Formula; Space group; System; Functional; Remark; ω_max(Γ) [cm⁻¹]
germanium selenide (GeSe); -; sheet, +0.75% biaxial strain in its plane; DFT (LDA); without LO-TO splitting; 246
ordered Sc₀.₇₅In₀.₂₅N; Pm-3m; -; MACE-MPA-0 (machine-learned potential); without LO-TO splitting; 492
TaHfN₂; P-6m2; +1% uniaxial strain along [0001]; PET-OMAD-S (machine-learned potential); without LO-TO splitting; 638
SnPbPCl; R3m; -; PET-OMat-S (machine-learned potential); without LO-TO splitting; 219